First-principles data

We ran DFT-PBE on InAlSbAs (space group Pm, no. 6) (1/1 superlattice) and found that its mean As–neighbor distance (4 nearest neighbors) is 2.623 Å and its mean Sb–neighbor distance (4 nearest neighbors) is 2.750 Å.